Calculated properties

cyclo-C(CCH2)CCHCHCH adsorption structure on CoSi2(110) with Co/Si surface termination / rev-vdW-DF2 / smallest bond length between C of the adsorbate and Co of the surface: 2.05 angstrom / smallest bond length between C of the adsorbate and Si of the surface: 1.85 angstrom / length of the longest C-C bond within the adsorbed species: 1.47 angstrom